First-principles data

Task: estimate the r2SCAN result for Si$_{\mathrm{C}}$-Si$_{\mathrm{C}}$ in 4H-silicon carbide (4H polytype, charge +2, Cs symmetry, local vibrational mode: the highest of 3, in a phonon gap).
Answer: share of the mode's kinetic energy (on the defect's Si) 0.25, share of the mode's kinetic energy (on a Si 2.18 Å from the defect's Si, the higher in share of 2 such) 0.20, share of the mode's kinetic energy (on a Si 2.52 Å from the defect's Si) 0.20, share of the mode's kinetic energy (on a nearby Si) 0.10, share of the mode's kinetic energy (on a Si 2.18 Å from the defect's Si, the lower in share of 2 such) 0.08 and angle of the motion from the c axis (for the defect's Si) 47 degrees

Task: estimate the r2SCAN result for Li$_{\mathrm{Ga}}$-Mn$_{\mathrm{Ga}}$ in wurtzite gallium nitride (P6$_3$mc, No. 186) (charge -2, Cs symmetry, local vibrational mode: the 3rd highest of 8, in a phonon gap).
Answer: share of the mode's kinetic energy (on the defect's Li) 0.48, share of the mode's kinetic energy (on an N 2.01 Å from the defect's Li, the higher in share of 2 such) 0.17, share of the mode's kinetic energy (on an N 2.01 Å from the defect's Li, the lower in share of 2 such) 0.11, share of the mode's kinetic energy (on an N 2.03 Å from the defect's Li) 0.09 and angle of the motion from the c axis (for the defect's Li) 28 degrees

Q: What does r2SCAN give for Ge on La's site next to interstitial H in hexagonal La2O3 (P-3m1) (charge +2, C1 symmetry, local vibrational mode: the highest of 3 found about its light atoms, mainly a stretch of O-H)?
A: The share of the mode's kinetic energy (on the defect's H) is 0.94, the share of the mode's kinetic energy (on an O 0.97 Å from the defect's H) is 0.06 and the angle of the motion from the c axis (for the defect's H) is 48 degrees.

Q: What does r2SCAN give for C on O's site next to Ta on Hf's site in HfO2 (Pca21) (charge -3, at a 4-fold site of O, C1 symmetry, local vibrational mode: the only one, mainly a stretch of Ta-C)?
A: The share of the mode's kinetic energy (on the defect's C) is 0.85.

Q: What does r2SCAN give for Ga$_{\mathrm{As}}$-Li$_{\mathrm{i}}$ in zincblende gallium arsenide (charge 0, Cs but nearly C3v symmetry, local vibrational mode: the 2nd highest of 4)?
A: The share of the mode's kinetic energy (on the defect's Li) is 0.85, the share of the mode's kinetic energy (on an As 2.54 Å from the defect's Li, the higher in share of 2 such) is 0.06, the share of the mode's kinetic energy (on an As 2.54 Å from the defect's Li, the lower in share of 2 such) is 0.03 and the angle of the motion from a ⟨110⟩ direction (for the defect's Li) is 23 degrees.

Task: estimate the r2SCAN result for Al$_{\mathrm{C}}$-C$_{\mathrm{i}}$ in cubic diamond (carbon) (charge -2, Cs symmetry, local vibrational mode: the 2nd highest of 5 found about its light atoms) (remark: the defect has a further local mode, which wasn't calculated).
Answer: share of the mode's kinetic energy (on the defect's C) 0.53, share of the mode's kinetic energy (on a C 1.39 Å from the defect's C) 0.26, share of the mode's kinetic energy (on a C 1.38 Å from the defect's C) 0.17 and angle of the motion from a ⟨111⟩ direction (for the defect's C) 13 degrees

Q: What does r2SCAN give for Be$_{\mathrm{In}}$-N$_{\mathrm{P}}$ in zincblende indium phosphide (F-43m, No. 216) (charge +2, Cs symmetry, local vibrational mode: the 9th highest of 9 found about its light atoms, in a phonon gap)?
A: The share of the mode's kinetic energy (on the defect's Be) is 0.03 and the angle of the motion from a ⟨110⟩ direction (for the defect's N) is 1 degrees.

Task: estimate the r2SCAN result for Ga on Mg's site next to N on O's site in MgO (Fm-3m) (charge 0, C4v symmetry, local vibrational mode: the only one, mainly a stretch of Ga-N) (remark: may lie within the host's longitudinal optical band).
Answer: share of the mode's kinetic energy (on the defect's N) 0.70, share of the mode's kinetic energy (on a Ga 1.92 Å from the defect's N) 0.03 and angle of the motion from a ⟨100⟩ direction (for the defect's N) 0 degrees